Calculated properties

AsAuC₂Mn₄ (P6̄m2) | BEEF-vdW | E_f -0.07 eV atom⁻¹
silicon(IV) oxide (P3̄m1) | r²SCAN+D3(BJ) | photon energy at which the absorption coefficient reaches 10 μm⁻¹ 8.696 eV | R(589 nm) 6.666 % | n(589 nm) 1.696 | extinction coefficient κ (λ = 589 nm) 0.000 | n(193 nm) 1.827 | extinction coefficient κ (λ = 193 nm) 0.000 [lab value: SiO2 (quartz, P3121): refractive index 1.553 (at 589.3 nm, 293 K)]
chalcopyrite cadmium silicon diarsenide (I4̄2d) | PET-OMAD-S (machine-learned potential) | volume 23.7 Å3/atom
BaFeHO₂ (P4/mmm), 120° spin spiral | GGA-PBEsol (remark: doubtful) | ΔE vs. the FM-start solution -75.65 meV per Fe atom